DFT results

- AlN(101̄0) clean surface, reaction GaCl3(g) → GaCl2* + Cl* (dissociative adsorption; GaCl2 goes to the N atom and Cl to the Al atom) at two top atoms that face each other across a trough (bare Al and bare N), lateral cell area of 1.23 nm²: r2SCAN+rVV10 (remark: other bonds change too) transition-state interatomic distance of the Ga–N bond made in the reaction 1.96 angstrom, transition-state interatomic distance of the Cl–Al bond made in the reaction 2.22 angstrom, d(Ga–Cl) at the TS (bond cleaved) 3.51 angstrom, lower bound on the magnitude of the imaginary frequency at the transition state 30 cm⁻¹